Simulation summary

orthorhombic B5N3PAs [#44], ε_biax = +3% in the (100) plane by DFT (r2SCAN) (remark: without LO-TO splitting) → highest phonon wavenumber at q = 0 (without LO–TO splitting) 997 1/cm